First-principles data

## the reaction Ir(C2H4)* → Ir* + C2H4* on Ir(211)
optB88-vdW//rev-vdW-DF2 results
remark: the same calculation in rev-vdW-DF2 missed its lab check
intrinsic activation energy of the surface step, from the adsorbed reactant: 0.67 eV

## H-covered 4H-SiC(0001) with bilayer steps, apart from the reacting sites, reaction SiCl3CH3(g) → SiCl2CH3* + Cl* (dissociative adsorption; SiCl2CH3 goes to the C atom and Cl to the Si atom) at an atom of a step's edge and a top atom bonded to it (bare C and bare Si), 2.62 nm² surface cell
HSE06-D3(BJ)//r²SCAN+rVV10 results
remark: not checked against measurements
adsorption energy before reaction (negative if bound): -0.91 eV
E(product) − E(separated reactants): -2.32 eV

## [TeO2F2(OH)2]²⁻ dissolved in water, octahedral, spin multiplicity 1
ωB97M-V/SMD//B3LYP-D4 with no outer waters results
highest occupied orbital eigenvalue εH: -10.038 eV
LUMO eigenvalue (state may have diffuse character): 0.218 eV
gas-to-solution transfer energy (continuum solvent model): -919.2 kJ mol⁻¹
dipole moment μ about the centre of mass: 5.33 D

## otherwise H-passivated Si(001)-2×1 surface, reaction Si2H6(g) → SiH3* + SiH3* (dissociative adsorption; SiH3 goes to the Si atom and SiH3 to the Sn atom) at the two atoms of one dimer (bare Si and bare Sn), 2.36 nm² surface cell
transition-state theory on HSE06-D3(BJ)//r²SCAN+rVV10 with a CCSD(T) cluster correction results
remark: r2SCAN+rVV10 missed its lab check on barriers; one fragment hasn't reached its own site
log10 k (s⁻¹) for barrier crossing from the adsorbed state, 800 °C: 9.7
log10 k (s⁻¹) for barrier crossing from the adsorbed state, 1000 °C: 10.1

## a-In-Ga-Zn-O (In:Ga:Zn = 3:1:1) containing an H_i defect, two H–In bonds (1.96 Å, 2.03 Å), first O neighbour of H at 2.72 Å, defect in the -1 charge state
r2SCAN meta-GGA results
remark: a learned potential made the glass; this method's wavenumbers just missed their lab check
highest-frequency H vibrational mode (harmonic): 1271 1/cm
H Bader charge: -0.49 e

## bilayer of α-In2Se3-type Ga2Se3 (fourfold side up) on α-In2Se3-type Ga2Se3 (fourfold side down) in AbBcA AbCcA stacking, stacking written from the bottom layer up, anion sites capitalized
optB86b-vdW results
remark: not checked against measurements; sensitive to the choice of valence shells
energy relative to AbBcA BcAaB stacking: 93.28 meV per unit cell
vdW gap d_vdW (atomic plane to atomic plane): 3.820 Å

## GaN(0001) with 0.75 ML NH2 and 0.25 ML NH3 on the top-layer Ga atoms, band of the rock of NH2 bonded to Ga (mixed with the rock of NH3 bonded to Ga; wag of NH2 bonded to Ga; the highest in wavenumber of 3 such; one mode per cell), cell area 1.0 nm²
r²SCAN+rVV10 results
remark: the slab has an unscreened polarization field
assigned motion's contribution to the vibrational band: 46 %

## second transition state in the aqueous cleavage of the Al-O bond of [Al(OH)3-OSi(OH)3]⁻ (a cluster model of a silicate of Al) by H3PO4, 3 further explicit waters, etchant at 1 mol/L, a path on which the metal first binds the new group; at this point: 2 H transfers
B3LYP-D4/C-PCM results
distance between the central Al and the leaving O: 1.922 Å
magnitude of the unstable-mode frequency: 269 1/cm